* bare a-HfO2, surface O atom (bonded to H and 2 Hf; donating an H bond to S; 0.4 Å below the adsorbate-free surface's top heavy atom) beside reacted H2S (split into SH (on Hf) and H (on O)), surface concentration Γ = 0.84 nm⁻²: r2SCAN on r2SCAN+rVV10 geometries (remark: one small patch, and a learned potential made the glass; other products may be lower) Bader atomic charge q(O) in the electronic ground state -1.36 e, Bader charge of O with the core hole (hole charge included) -0.82 e